Mn2HfWO8(010) surface (Cmmm), 7.0 Å film / hybrid DFT (HSE06) (remark: not the ground state) / electron affinity: 4.88 eV
SrAu2AgGe(010) surface (Imm2), 9.0 Å film / r2SCAN+D3(BJ)-ATM / work function: 3.54 eV
ordered In0.4Al0.6As(010) surface (Cm), 8.3 Å film / DFT-PBEsol / surface energy: 0.67 J/m²
CaLa2Ni2(110) surface (Cmmm), 12.1 Å film / DFT-PBEsol / density of states within about 0.2 eV of the Fermi level: 1.057 states/eV per atom